| compound | symmetry | system | theory | workfunction [eV] |
|---|---|---|---|---|
| (001) Hf2TiNi2 surface | Immm | 8.4 Å film | LDA | 3.54 |